Simulation summary

Hf6SSe14Ta2Te, nanosheet
functional: PET-MAD-S 1.6 (machine-learned potential)
alloy formation energy referenced to the corresponding Hf3TaSSe7 and Hf3TaTeSe7 sheets: -0.120 meV atom⁻¹

GaAs (P-3m1), neutral As-on-Ga antisite, 36-atom cell
functional: PBE
average nearest-neighbor outward relaxation at the defect site: -0.004 Å
largest atomic shift in the host crystal: 0.041 Å

Ge2S4SeSn2Te3, nanosheet
functional: rev-vdW-DF2
remark: doubtful: it includes the strain energy of another functional's geometry
ΔE_f: -0.10 eV atom⁻¹

Ge4SSeTe2 (Pm), nanosheet, layer count 2
functional: LDA
remark: doubtful: the gap is so narrow that the bands may be inverted
m_h* (harmonic average over directions): 0.263 m_0

zirconium nickel silicide (ZrNiSi2) (Pmn2_1), (100) surface, 3.9 Å thick layer
functional: SevenNet-l3i5 (machine-learned potential)
surface formation energy: 1.46 J/m²

beryllium zinc oxide (Be3ZnO4) (I-42m), Li substitutional on Be (Li_Be) (site 1 of 2), (001)-oriented, in-plane biaxial strain of +0.5%, 1 of 15 sites doped
functional: PBEsol
net spin magnetisation per cell: 0.999 μB
largest on-site spin moment: 0.117 μB

NaPtInPb (F-43m)
functional: PBE
average DOS within approximately ±0.2 eV of the Fermi level: 0.338 states/eV per atom
average Fermi velocity: 8.810 10⁵ m/s

potassium rubidium hydride (KRb3H4) (Pm-3m)
functional: PBE
bulk modulus K: 13 GPa

C54 TiGe2 (Fddd), (010) surface, 4.3 Å film
functional: r2SCAN
surface formation energy: 1.42 J/m²

CaCdClP (P-6m2)
functional: PET-OMat-S+D3(BJ) (machine-learned potential)
volume per atom: 26.6 Å³ per atom

gallium aluminum sulfide (GaAlS3) (C2/m), (001) surface, 6.8 Å thick layer
functional: PET-OMAD-S (machine-learned potential)
surface formation energy: 0.69 J/m²

D022 VAl3 (I4/mmm), (100) surface, 7.5 Å film
functional: r2SCAN
E_vac − E_F: 4.42 eV

Pt2Se3Te (P3m1), I substitutional on Se (I_Se) (site 2 of 3), 16.7% I doping
functional: r²SCAN+D3(BJ)
remark: doubtful
mean dopant–neighbour distance over the 3 closest atoms: 2.791 Å
lattice volume change on a per-atom basis: 4.561 %

(10-10) lithium iodate surface (P6_3), 18.7 Å thick layer
functional: PBEsol
electron affinity χ: 3.23 eV

indium monotelluride, nanosheet
functional: r2SCAN
ionization energy: 5.64 eV

indium aluminum oxide (InAlO3) (P6_3/mmc)
functional: r2SCAN
calculated band gap: 3.04 eV

hafnium titanium nitride (HfTiN2) (P-6m2)
functional: MACE-MPA-0 (machine-learned potential)
volume per atom: 10.6 Å³ per atom

HfSiO4 (Cmmm), (010) surface, 6.5 Å film
functional: PBEsol
ionization energy: 7.37 eV

Ga2NAs (Pmn21), (100) surface, 3.6 Å film
functional: PBEsol+D3(BJ)
remark: doubtful: it includes the strain energy of another functional's geometry
surface formation energy: 0.91 J/m²

vanadium cobalt silicide (VCoSi) (Pnma), (010) surface, 7.1 Å thick layer
functional: PBE
mean nearest-neighbor separation: 2.302 Å
slab thickness d between the centres of the outermost atoms: 5.773 Å
closest atom–atom distance: 2.218 Å

AsScSe2Te (R3m), I substitutional on Te (I_Te), 1 of 7 replaced
functional: LDA
calculated largest gap near E_F: 0.749 eV
calculated occupied-unoccupied gap: 0.000 eV

FeNi2 (I4/mmm)
functional: EAM (force field)
bulk modulus K: 278 GPa

tantalum niobium carbide (TaNbC2) (P-6m2), biaxially strained by +1.5% in the (0001) plane
functional: BLYP
average DOS within approximately ±0.4 eV of the Fermi level: 0.758 states/eV per atom

lanthanum dititanate pyrochlore, neutral Ti-site vacancy (V_Ti), 44-atom cell, chemical potentials of the pure elements
functional: PET-OMat-S (machine-learned potential)
defect formation energy: 14.94 eV